Calculated properties

We ran GGA-PBEsol on pyrite-type GeN2 (110) (5.0 Å thick layer) and found that its calculated bandgap energy is 0.00 eV.